HSE predicts that SnCdSTe in P1 has a computed band-gap energy of 0.00 eV.

TPSS predicts that ordered Sc₀.₅In₀.₅N in R-3m has an electron effective mass m* of 0.69 m_0.

r²SCAN gives ordered CuInSe₁.₇₅S₀.₂₅ in Imm2 (-2.4% uniaxial strain along [010]) an a-axis lattice constant of 8.189 Å, a b of 8.006 Å, a c lattice constant of 11.68 Å, a density of 5.632 g/cc, an average distance from each atom to its closest neighbor of 2.424 Å and a shortest In–neighbor distance in the first coordination shell of 2.532 Å.

GGA-PBEsol gives Mn₈Ir in I4/mmm (on the lattice of IrNi8) (remark: doubtful: two programs disagree under PBEsol) a density of states within about 0.2 eV of the Fermi energy of 1.461 states/eV per atom.

r²SCAN gives Fr3KBr4 in Cmmm (+1.5% uniaxial strain along [010]) an atomic volume of 48.6 Å^3/atom.

rev-vdW-DF2 predicts that Zr3Se5Te in R3 (-1.5% biaxial strain in the (0001) plane) has an atomic volume of 25.5 Å^3/atom.

mBEEF predicts that GaVO₂ in R-3m (remark: doubtful: it includes the strain energy of another functional's geometry) has an enthalpy of formation of -1.83 eV/atom.

HSE predicts that scheelite-type WBaO₄ in I4₁/a (-1% biaxial strain in the (100) plane) has a computed band-gap energy of 6.32 eV.